{"formula": "C6H18Cl2N18O4Zn", "sg": "P3", "xc": "HSE06", "calculated direct gap Eg^dir [eV]": 5.88, "calculated energy gap including spin-orbit interaction [eV]": 5.86}
{"formula": "PaYRb2Se4", "sg": "P2/m", "xc": "r2SCAN+rVV10", "EFG Vzz (Y) [×10²¹ V/m²]": 0.87, "ηQ(Y)": 0.02}
{"formula": "Ir4MgLa2Si3", "sg": "P-4m2", "xc": "r²SCAN", "remark": "metallic, and in good metals electrons carry most of the heat", "bulk/shear modulus ratio": 3.27, "speed of sound (longitudinal) [km s⁻¹]": 4.58, "transverse sound velocity [km s⁻¹]": 2.14, "average elastic wave velocity vm [km s⁻¹]": 2.40, "T_Debye [K]": 273, "minimum lattice contribution to the thermal conductivity [W/m·K]": 0.72}
{"formula": "Au3P11", "sg": "Cm", "xc": "r²SCAN", "elastic stiffness C46 [GPa]": -1.1}
{"formula": "Ir4ScLa2Sb3", "sg": "P-4m2", "case": "121Sb nuclear gamma resonance (NGR) spectrum", "xc": "r²SCAN", "mean isomer shift δ with respect to InSb [mm/s]": 2.71}
{"formula": "Ga2Pt3", "sg": "P63/mmc", "xc": "r²SCAN", "reflectance at 450 nm [%]": 56, "reflectance at 550 nm [%]": 53, "reflectance at 633 nm [%]": 53, "reflectance at 650 nm [%]": 52}
{"formula": "orthorhombic VTmO3", "xc": "r2SCAN+U", "shear elastic modulus [GPa]": 90.8, "Young's modulus E [GPa]": 238, "Poisson's ratio (μ)": 0.31, "crystal density [g/cm³]": 8.17, "bulk modulus (K) [GPa]": 205, "universal elastic anisotropy (AU)": 0.18}
{"formula": "InLa2F2", "sg": "I4/mmm", "xc": "r²SCAN", "L* (CIELAB colour)": 66, "a*": -3, "yellowness (b*)": -5, "chroma in the CIE L*a*b* colour space": 6}
{"formula": "Ba2Pt4CuIn3", "sg": "P-4m2", "xc": "r²SCAN", "Ba 5d partial density of states at the Fermi level per eV per Ba atom": 0.45, "Pt 5d partial density of states at the Fermi level per eV per Pt atom": 0.25, "Cu 3d partial density of states at the Fermi level per eV per Cu atom": 0.11, "In 5s partial density of states at the Fermi level per eV per In atom": 0.095, "In 5p partial density of states at the Fermi level per eV per In atom": 0.57}
{"formula": "Pb2CdO2IBr", "sg": "Cm", "xc": "r2SCAN+rVV10", "effective mass of electrons [m0]": 0.48}
{"formula": "NpSc2Tl2S6", "sg": "C2/m", "xc": "r2SCAN+rVV10", "effective mass of electrons [m0]": 4.00}
{"formula": "Al2PtHf6", "sg": "P-62m", "xc": "r²SCAN", "g(EF) [per eV per atom]": 0.70}
{"formula": "NiLiF4", "sg": "C2/m", "xc": "HSE06", "calculated direct gap Eg^dir [eV]": 3.52}
{"formula": "CuCa2P", "sg": "Amm2", "xc": "r²SCAN", "average QTAIM charge of Ca [e]": 1.35, "average QTAIM charge of Cu [e]": -0.99, "average QTAIM charge of P [e]": -1.71}
{"formula": "Pt6LaCa5", "sg": "Cmmm", "xc": "r²SCAN", "product of resistivity and electron mean free path along the least favourable axis [×10⁻¹⁶ Ω m²]": 28.1}
{"formula": "CaYCu10", "sg": "Pmmm", "xc": "r²SCAN", "E_form [eV atom⁻¹]": -0.15}
{"formula": "Ga4Pd3Ir", "sg": "R3", "xc": "r²SCAN", "bare Drude plasma energy [eV]": 4.14, "minimum unscreened plasma energy over polarizations [eV]": 3.71, "lowest-energy plasmon [eV]": 17.86, "solar absorptance at zero transmittance [%]": 47, "fraction of daylight transmitted by a 10-nm-thick film [%]": 24, "spectral extent of optical hyperbolicity [eV]": 0.00}
{"formula": "Ca2AgAl", "sg": "P21/m", "xc": "r²SCAN", "plasma frequency [eV]": 3.82, "RMS Fermi velocity [×10⁵ m/s]": 4.97, "ρ0 × λ [×10⁻¹⁶ Ω m²]": 18.9, "ωp,min [eV]": 2.35, "highest plasma frequency ωp in any direction [eV]": 5.53, "ρ0λ along the best axis [×10⁻¹⁶ Ω m²]": 9.79}
{"formula": "LaZnBiO", "sg": "P4/nmm", "xc": "r²SCAN", "EFG Vzz (O) [×10²¹ V/m²]": -0.082, "ηQ(O)": 0.00, "O NQCC (absolute value) [MHz]": 0.051, "highest NQR transition frequency for O [MHz]": 0.015}
{"formula": "PbMnCl5", "sg": "C2/c", "xc": "HSE06", "magnitude of the largest Mn magnetic moment within atomic spheres [Bohr magnetons]": 3.70}
{"formula": "In5Pt2Sc4", "sg": "P2/m", "xc": "r²SCAN", "bulk modulus K [GPa]": 81}
{"formula": "PaSc2Fe2", "sg": "Immm", "xc": "r²SCAN", "optical absorption per unit volume of a small spherical particle in water between 400 and 700 nm [μm²/μm³]": 10, "optical absorption per unit volume of a small spherical particle in water between 700 and 1350 nm [μm²/μm³]": 3.2}
{"formula": "NbTiLaO6", "sg": "P-31c", "xc": "r²SCAN", "distance between the nearest titanium and oxygen atoms [Å]": 1.96, "distance between the nearest niobium and oxygen atoms [Å]": 1.98, "distance between the nearest lanthanum and oxygen atoms [Å]": 2.46}
{"formula": "SnMn3C", "sg": "Pm-3m", "xc": "r²SCAN", "distance between the nearest manganese and carbon atoms [Å]": 2.05, "distance between the nearest manganese and tin atoms [Å]": 2.89}